With r2SCAN, we obtain for the (001) facet of titanium dioxide [No. 136] (rutile-type, stepped surface cut, in-plane cell 4.60 by 9.19 Å, slab 17.7 Å thick, for the Ti atom 0.31 Å under the outermost atom) (remark: may depend on the slab's thickness) a Bader charge of 2.21 e and a shortest Ti-O distance of 1.777 Å.